With r²SCAN, we obtain for monoclinic Ti8Pb3O4 [C2/m] a crystal density of 7.89 g/cm3, an atomization energy per atom of 5.19 eV atom⁻¹ and a DOS at the Fermi level of 0.664 per eV per atom.
With r²SCANh, we obtain for monoclinic Cu24As7S32I [Cm] a crystal density of 4.53 g/cm3 and an energy above the convex hull of competing phases of 49 meV atom⁻¹.
With r²SCAN+U+rVV10, we obtain for V2Si2O8(OH)2·H2O [P21212] a crystal density of 2.82 g/cm3 and an energy above the convex hull of competing phases of 38 meV atom⁻¹.
With r²SCAN, we obtain for tetragonal KBa3Sr4Ir4Ta4O24 [P-42m] a crystal density of 8.63 g/cm3, an energy above the convex hull of competing phases of 18 meV atom⁻¹, an atomization energy per atom of 6.17 eV atom⁻¹ and a DOS at the Fermi level of 0.33 per eV per atom.
With r²SCAN+U+rVV10, we obtain for CuTcO4 [P-3] a crystal density of 3.73 g/cm3.
With r²SCAN, we obtain for tetragonal Ta4W18AsP [P4mm] a crystal density of 17.86 g/cm3, an energy above the convex hull of competing phases of 100 meV atom⁻¹, an atomization energy per atom of 7.64 eV atom⁻¹ and a DOS at the Fermi level of 0.31 per eV per atom.
Calculations on Si35C37 [P-4m2] with HSE06 yield a crystal density of 3.24 g/cm3 and an energy above the convex hull of competing phases of 46 meV atom⁻¹.
Calculations on monoclinic BiZn3O3F5 [P2/m] with r²SCAN+rVV10 yield a crystal density of 6.38 g/cm3 and an atomization energy per atom of 3.73 eV atom⁻¹.
Calculations on orthorhombic CsB2C4N [Amm2] with r²SCAN+rVV10 yield a crystal density of 3.08 g/cm3, an energy above the convex hull of competing phases of -7 meV atom⁻¹ and an atomization energy per atom of 6.62 eV atom⁻¹.
Experiment gives CaUO4 (R-3m) a density of 7.45 g/cm³. With r²SCAN, we obtain for rhombohedral calcium uranate [R-3m] a crystal density of 7.44 g/cm3, an energy above the convex hull of competing phases of -121 meV atom⁻¹ and an atomization energy per atom of 6.63 eV atom⁻¹.
Calculations on orthorhombic Ba3SrAl8 [Pmm2] with r²SCAN yield a crystal density of 3.70 g/cm3, an atomization energy per atom of 3.34 eV atom⁻¹ and a DOS at the Fermi level of 0.124 per eV per atom.
With r²SCAN+rVV10, we obtain for Bi23MoAs8Te24 [Cm] a crystal density of 7.63 g/cm3, an energy above the convex hull of competing phases of 101 meV atom⁻¹, an atomization energy per atom of 2.78 eV atom⁻¹ and a DOS at the Fermi level of 0.00 per eV per atom.